Simulation summary

HSE06 on r²SCAN geometries gives an O atom (bonded to 3 In and 1 Ga at 2.09 to 2.27 Å) in amorphous In-Ga mixed oxide with a molar In-to-Ga ratio of 2:1 (pristine, quenched model 5) (remark: such values missed their lab check; a learned potential made the glass) a nuclear quadrupole coupling constant C_Q of ¹⁷O of 2.66 MHz.

LAK on r²SCAN geometries predicts that an O atom (bonded to 3 In and 1 Zn; 3.94 Å from the defect) at interstitial H (charge +1; as a hydroxyl; nearest metals Zn at 2.5 Å, In at 2.6 Å, Zn at 2.7 Å, Ga at 2.9 Å and Zn at 2.9 Å) in amorphous In-Ga-Zn-O (In:Ga:Zn = 2:1:1) (remark: such values missed their lab check; a learned potential made the glass; includes a lasting rearrangement of the glass; the sign means little, as η is near 1) has a nuclear quadrupole coupling constant C_Q of ¹⁷O of -1.18 MHz.

LAK on r²SCAN geometries predicts that an O atom (bonded to 2 In and 2 Zn; 2.84 Å from the defect) at interstitial H (charge -1; as H on metal; nearest metals Zn at 1.6 Å, Zn at 1.7 Å, Zn at 3.2 Å, Zn at 3.2 Å and Zn at 3.2 Å) in amorphous In-Zn oxide (In:Zn = 1:2) (remark: such values missed their lab check; a learned potential made the glass; usually not the lowest form at this charge) has a nuclear quadrupole coupling constant C_Q of ¹⁷O of 0.50 MHz.

DFT-r2SCAN gives an O atom (bonded to 3 In and 1 Zn; 3.42 Å from the defect) at an O vacancy (charge +2; the missing O was bonded to 2 In and 1 Ga; nearest metals Ga at 2.0 Å, In at 2.2 Å, In at 2.5 Å, Ga at 3.3 Å and Zn at 3.6 Å) in amorphous In-Ga-Zn oxide (In:Ga:Zn = 2:1:2) (remark: such values missed their lab check; a learned potential made the glass; includes a lasting rearrangement of the glass) a nuclear quadrupole coupling constant C_Q of ¹⁷O of -1.29 MHz and an electric field gradient asymmetry parameter of 0.89.

HSE06 on r²SCAN geometries predicts that an O atom (bonded to 2 In and 1 Ga; 2.96 Å from the defect) at an O vacancy holding one H (charge -1; as H on metal; the missing O was bonded to 1 In and 2 Ga; nearest metals Ga at 1.3 Å, Ga at 2.0 Å, In at 2.2 Å, Ga at 3.5 Å and Ga at 3.6 Å) in amorphous In-Ga mixed oxide with a molar In-to-Ga ratio of 1:5 (remark: such values missed their lab check; a learned potential made the glass; metals trap two of the electrons, and in HSE06 such forms are almost never as stable as charge +1) has a nuclear quadrupole coupling constant C_Q of ¹⁷O of 5.71 MHz.

HSE06 on r²SCAN geometries predicts that an O atom (bonded to 1 In and 2 Ga at 1.83 to 2.18 Å) (the higher in coupling of 2 such) in amorphous In-Ga-Zn-O (In:Ga:Zn = 2:3:1) (pristine, quenched model 7) (remark: such values missed their lab check; a learned potential made the glass) has a nuclear quadrupole coupling constant C_Q of ¹⁷O of 4.08 MHz.

HSE06 on r²SCAN geometries predicts that an O atom (bonded to 3 In and 1 Ga; 3.51 Å from the defect) at an O vacancy with one H 3.5 Å away (charge -1; as H on metal; the missing O was bonded to 1 In and 2 Ga; the metals nearest to the vacant site are In at 1.5 Å, Ga at 1.7 Å, In at 2.6 Å, Ga at 2.9 Å and Ga at 3.2 Å) in amorphous In-Ga-Zn oxide (In:Ga:Zn = 1:2:1) (remark: such values missed their lab check; a learned potential made the glass; metals trap two of the electrons, and in HSE06 such forms are almost never as stable as charge +1) has a nuclear quadrupole coupling constant C_Q of ¹⁷O of -2.94 MHz.

DFT-r2SCAN gives an O atom (neighbours Ga at 1.90 Å (which has 4 O), Zn at 1.97 Å (4 O), Zn at 2.02 Å (4 O), Zn at 2.09 Å (4 O); 1.88 Å from the defect) at an O vacancy (charge +2; the missing O was bonded to 1 Ga and 2 Zn; nearest metals Zn at 1.8 Å, Ga at 2.4 Å, Zn at 2.5 Å, Zn at 2.7 Å and Ga at 2.8 Å) in amorphous In-Ga-Zn-O (In:Ga:Zn = 1:3:6) (remark: such values missed their lab check; a learned potential made the glass; includes a lasting rearrangement of the glass; the sign means little, as η is near 1) a nuclear quadrupole coupling constant C_Q of ¹⁷O of -2.75 MHz and an electric field gradient asymmetry parameter of 0.82.

DFT-r2SCAN gives an O atom (of a hydroxyl; neighbours In at 2.19 Å (which has 5 O), In at 2.19 Å (6 O), In at 2.25 Å (5 O); H at 0.969 Å; 0.97 Å from the defect) at interstitial H (charge +1; as a hydroxyl; nearest metals In at 2.5 Å, In at 2.6 Å, In at 2.7 Å, Ga at 2.7 Å and Zn at 3.0 Å) in amorphous In-Ga-Zn-O (In:Ga:Zn = 5:1:6) (remark: such values missed their lab check; a learned potential made the glass) a nuclear quadrupole coupling constant C_Q of ¹⁷O of -5.80 MHz and an electric field gradient asymmetry parameter of 0.44.

DFT-r2SCAN gives an O atom (bonded to 1 Ga and 2 Zn at 1.84 to 1.96 Å) in amorphous Ga-Zn mixed oxide with a molar Ga-to-Zn ratio of 1:5 (pristine, quenched model 5) (remark: such values missed their lab check; a learned potential made the glass) a nuclear quadrupole coupling constant C_Q of ¹⁷O of 4.07 MHz and an electric field gradient asymmetry parameter of 0.30.

LAK on r²SCAN geometries gives an O atom (bonded to 2 Ga and 1 Zn; 2.89 Å from the defect) at an O vacancy holding one H (charge +1; as H on metal; the missing O was bonded to 2 Ga and 1 Zn; nearest metals Ga at 1.8 Å, Zn at 2.1 Å, Ga at 2.8 Å, Zn at 2.9 Å and Ga at 3.2 Å) in amorphous Ga-Zn mixed oxide with a molar Ga-to-Zn ratio of 1:1 (remark: such values missed their lab check; a learned potential made the glass) a nuclear quadrupole coupling constant C_Q of ¹⁷O of 4.75 MHz.

HSE06 on r²SCAN geometries predicts that an O atom (of a hydroxyl; neighbours In at 2.17 Å (which has 6 O), In at 2.23 Å (5 O); H at 0.986 Å; 0.99 Å from the defect) at interstitial H (charge -1; as a hydroxyl; nearest metals In at 2.7 Å, In at 2.7 Å, In at 2.7 Å, In at 2.8 Å and Ga at 3.1 Å) in amorphous In-Ga-Zn-O (In:Ga:Zn = 3:1:1) (remark: such values missed their lab check; a learned potential made the glass; metals trap two of the electrons, and in HSE06 such forms are almost never as stable as charge +1; includes a lasting rearrangement of the glass) has a nuclear quadrupole coupling constant C_Q of ¹⁷O of -5.33 MHz and an electric field gradient asymmetry parameter of 0.88.

HSE06 on r²SCAN geometries gives an O atom (bonded to 1 In, 1 Ga and 1 Zn at 1.88 to 2.14 Å) in amorphous In-Ga-Zn-O (In:Ga:Zn = 1:1:2) (pristine, quenched model 8) (remark: such values missed their lab check; a learned potential made the glass) a nuclear quadrupole coupling constant C_Q of ¹⁷O of 3.63 MHz.

DFT-r2SCAN gives an O atom (bonded to 2 In and 2 Zn; 2.96 Å from the defect) at an O vacancy holding one H (charge -1; as H on metal; the missing O was bonded to 1 In, 1 Ga and 1 Zn; nearest metals Zn at 1.7 Å, Ga at 1.7 Å, In at 2.3 Å, In at 2.8 Å and Zn at 3.2 Å) in amorphous In-Ga-Zn-O (In:Ga:Zn = 2:1:3) (remark: such values missed their lab check; a learned potential made the glass; it may ionize in a larger cell; metals trap two of the electrons, and in HSE06 such forms are almost never as stable as charge +1) a nuclear quadrupole coupling constant C_Q of ¹⁷O of -3.30 MHz and an electric field gradient asymmetry parameter of 0.71.

DFT-r2SCAN predicts that an O atom (bonded to 3 Zn at 1.85 to 1.89 Å) in amorphous Ga-Zn mixed oxide with a molar Ga-to-Zn ratio of 1:2 (pristine, quenched model 7) (remark: such values missed their lab check; a learned potential made the glass) has a nuclear quadrupole coupling constant C_Q of ¹⁷O of 3.88 MHz and an electric field gradient asymmetry parameter of 0.29.

HSE06 on r²SCAN geometries predicts that an O atom (bonded to 3 In and 1 Zn at 2.00 to 2.33 Å) in amorphous In-Zn mixed oxide with a molar In-to-Zn ratio of 5:1 (pristine, quenched model 6) (remark: such values missed their lab check; a learned potential made the glass) has a nuclear quadrupole coupling constant C_Q of ¹⁷O of 4.04 MHz.